DFT results

- wurtzite MgO (space group P63mc), -0.8% uniaxial strain along [11-20]: GW (G0W0@PBE) calculated bandgap 5.68 eV [experiment: unstrained MgO (phase not stated): band gap 7.8 eV (bulk value, approximate)]